- CaTaIr in P4/nmm, (100)-oriented surface, thickness t = 8.9 Å: BEEF-vdW (remark: doubtful: it includes the strain energy of another functional's geometry) E_surf 1.56 J/m2
- SrGaAlSe4 in P4/nbm, (100)-oriented surface, thickness t = 7.7 Å: GGA-PBEsol E_surf 0.25 J/m2
- K2NbCl2Br4 in C2/m, (001) surface, 5.9 Å film: r²SCAN E_surf 0.08 J/m2
- IrGe in Pnma, (100)-oriented surface, thickness t = 5.6 Å: HISS+SOC (remark: doubtful: it includes the strain energy of another functional's geometry) E_surf 2.58 J/m2
- Hf3Ti2TaN6 in C2/m, (010) surface, 4.7 Å film: r²SCAN E_surf 2.82 J/m2
- Sr2CuSi in R3m, (11-20)-oriented surface, thickness t = 4.2 Å: HSE (remark: doubtful: it includes the strain energy of another functional's geometry) E_surf 0.65 J/m2
- Ru2CoNi2Al5 in P4/mmm, (110)-oriented surface, thickness t = 8.3 Å: SevenNet-l3i5 (machine-learned potential) E_surf 1.88 J/m2
- VW3N4 in Imm2, (100)-oriented surface, thickness t = 4.2 Å: r²SCAN E_surf 2.54 J/m2
- AcZn2VN4 in I-42m, (100) surface, 5.3 Å film: r2SCAN+SOC (remark: doubtful: it includes the strain energy of another functional's geometry) E_surf 1.24 J/m2
- Pd8SbSe2 in C2/m, (100)-oriented surface, thickness t = 20.9 Å: HSE (remark: doubtful: it includes the strain energy of another functional's geometry) E_surf 0.49 J/m2
- MgTi4O8 in F-43m, (001)-oriented surface, thickness t = 8.4 Å: DFT-LDA (remark: doubtful: it includes the strain energy of another functional's geometry) E_surf 0.90 J/m2
- ordered Mg2In2.5Ga0.5 in P-1, (001)-oriented surface, thickness t = 13.5 Å: MS-PBEl (remark: doubtful: it includes the strain energy of another functional's geometry) E_surf 0.63 J/m2
- LaInOSe2 in Aem2, (110)-oriented surface, thickness t = 5.3 Å: PET-OMAD-S+D3(BJ) (machine-learned potential) E_surf 0.76 J/m2
- TaO2 in P21/c, (010)-oriented surface, thickness t = 7.2 Å: MACE-MPA-0 (machine-learned potential) E_surf 1.04 J/m2
- Ag6ZnGa5 in C2/m, (010)-oriented surface, thickness t = 13.1 Å: HSE (remark: doubtful: it includes the strain energy of another functional's geometry) E_surf 0.70 J/m2
- Pd5Au in C2/m, (010)-oriented surface, thickness t = 8.3 Å: optB88-vdW (remark: doubtful: it includes the strain energy of another functional's geometry) E_surf 1.84 J/m2
- LaScZn2 in P4/mmm, (110)-oriented surface, thickness t = 7.3 Å: r²SCAN E_surf 1.02 J/m2
- Nb in Fd-3m, (111) surface, 11.0 Å film: HSEsol (remark: doubtful: it includes the strain energy of another functional's geometry) E_surf 2.73 J/m2 [experimental value: Nb (Im-3m): mean surface energy = 2.1 J/m² (high temperature, near melting point)]
- Rh2Zn in I4/mmm, (001)-oriented surface, thickness t = 5.5 Å: r2SCAN+rVV10 (remark: doubtful: it includes the strain energy of another functional's geometry) E_surf 3.17 J/m2
- La2Pd6Sn in P-3m1, (10-11)-oriented surface, thickness t = 15.4 Å: r²SCAN E_surf 1.15 J/m2
- La2PdAl2 in C2/m, (110)-oriented surface, thickness t = 8.4 Å: GGA-PBEsol E_surf 1.17 J/m2
- Y2Au2Sn in P42/mnm, (101)-oriented surface, thickness t = 10.7 Å: GGA-PBEsol E_surf 1.11 J/m2
- KGdS2 in R-3m, (11-20)-oriented surface, thickness t = 8.1 Å: GGA-PBEsol E_surf 0.71 J/m2
- Zr2NbIn in P4/mmm, (110)-oriented surface, thickness t = 5.0 Å: LDA (VWN) (remark: doubtful: it includes the strain energy of another functional's geometry) E_surf 1.76 J/m2